Simulation summary

At the HSE06 level, the Si₂N dangling-bond center near the Si(001)–Si4O5N2 interface after H addition (4.5 Å from interface 2 on the amorphous Si4O5N2 side) (remark: one site in one model; a lower structure may be missing; not checked against measurements) shows a binding energy (positive if bound) relative to interstitial H 4.3 Å into the amorphous Si4O5N2 (Fermi level at the VBM of Si) of 3.09 eV, a binding energy (positive if bound) relative to interstitial H 4.3 Å into the amorphous Si4O5N2 (Fermi level at mid-gap of Si) of 3.09 eV and a binding energy (positive if bound) relative to interstitial H 4.3 Å into the amorphous Si4O5N2 (Fermi level at the CBM of Si) of 2.03 eV.